First-principles data

When tetragonal FePuC2 [P4/nmm] is calculated with r²SCAN, the per-atom electron population of the occupied Pu(6d) states is 2.3, the occupied Pu 6d band center relative to the Fermi level is -4.03 eV, the per-atom electron population of the occupied Pu(5f) states is 5.1, the occupied Pu 5f band center relative to the Fermi level is -1.31 eV, the per-atom electron population of the occupied Fe(3d) states is 6.6 and the occupied Fe 3d band center relative to the Fermi level is -2.82 eV. We ran r²SCAN+U on triclinic Fe3CoBi4O12 [P1] and found that its per-atom electron population of the occupied Bi(6s) states is 1.7, its occupied Bi 6s band centre relative to the VBM is -8.38 eV, its per-atom electron population of the occupied Bi(6p) states is 1.4, its occupied Bi 6p band centre relative to the VBM is -3.47 eV, its per-atom electron population of the occupied Co(3d) states is 6.9 and its occupied Co 3d band centre relative to the VBM is -4.16 eV. When tetragonal CuFeCaC [P4/nmm] is calculated with r²SCAN, the per-atom electron population of the occupied Fe(3d) states is 6.8, the occupied Fe 3d band center relative to the Fermi level is -2.54 eV, the per-atom electron population of the occupied Cu(3d) states is 9.8, the occupied Cu 3d band center relative to the Fermi level is -2.92 eV, the per-atom electron population of the occupied C(2p) states is 3.5 and the occupied C 2p band center relative to the Fermi level is -4.52 eV. We ran r²SCAN+rVV10 on monoclinic C7H13N3O5 [P2_1] and found that its per-atom electron population of the occupied N(2p) states is 3.0 and its occupied N 2p band centre relative to the VBM is -4.56 eV. When hexagonal NiFe [P6_3/mmc] is calculated with r²SCAN, the per-atom electron population of the occupied Fe(3d) states is 6.7, the occupied Fe 3d band center relative to the Fermi level is -2.88 eV, the per-atom electron population of the occupied Ni(3d) states is 8.8 and the occupied Ni 3d band center relative to the Fermi level is -2.36 eV. When orthorhombic Au3PtLa2 [Pmm2] is calculated with r²SCAN, the per-atom electron population of the occupied Au(5d) states is 9.6 and the occupied Au 5d band center relative to the Fermi level is -4.76 eV. We ran r²SCAN+rVV10 on Na3Sc3TiTe8 [R-3m] and found that its per-atom electron population of the occupied Sc(3d) states is 1.7, its per-atom electron population of the occupied Ti(3d) states is 2.6, its occupied Ti 3d band centre relative to the VBM is -2.52 eV, its per-atom electron population of the occupied Te(5s) states is 1.8, its occupied Te 5s band centre relative to the VBM is -10.92 eV and its per-atom electron population of the occupied Te(5p) states is 4.8. When tetragonal NiGeTaO6 [P4_2nm] is calculated with r²SCAN+U, the per-atom electron population of the occupied Ni(3d) states is 8.0, the occupied Ni 3d band centre relative to the VBM is -3.45 eV, the per-atom electron population of the occupied Ge(4s) states is 0.6, the occupied Ge 4s band centre relative to the VBM is -8.04 eV, the per-atom electron population of the occupied Ge(4p) states is 0.9 and the occupied Ge 4p band centre relative to the VBM is -5.20 eV. We ran r²SCAN+rVV10 on monoclinic Y6GeSb3Se2 [C2/m] and found that its per-atom electron population of the occupied Sb(5s) states is 1.5, its occupied Sb 5s band center relative to the Fermi level is -9.59 eV, its per-atom electron population of the occupied Sb(5p) states is 3.9, its occupied Sb 5p band center relative to the Fermi level is -2.65 eV, its per-atom electron population of the occupied Se(4p) states is 4.7 and its occupied Se 4p band center relative to the Fermi level is -4.64 eV. We ran r²SCAN on Zr2Ti5Ni2Al [P4/mbm] and found that its per-atom electron population of the occupied Zr(4d) states is 3.1, its occupied Zr 4d band center relative to the Fermi level is -1.44 eV, its per-atom electron population of the occupied Ti(3d) states is 2.9, its occupied Ti 3d band center relative to the Fermi level is -1.59 eV, its per-atom electron population of the occupied Ni(3d) states is 8.7 and its occupied Ni 3d band center relative to the Fermi level is -2.99 eV. We ran r²SCAN+rVV10 on tetragonal TaRbCs2Te4 [I-42m] and found that its per-atom electron population of the occupied Te(5s) states is 1.8, its occupied Te 5s band centre relative to the VBM is -9.86 eV, its per-atom electron population of the occupied Te(5p) states is 4.8 and its occupied Te 5p band centre relative to the VBM is -1.22 eV. When monoclinic ZnLi2F4 [C2/m] is calculated with r²SCAN, the per-atom electron population of the occupied Zn(3d) states is 10, the occupied Zn 3d band centre relative to the VBM is -2.60 eV, the per-atom electron population of the occupied F(2p) states is 5.8 and the occupied F 2p band centre relative to the VBM is -2.30 eV.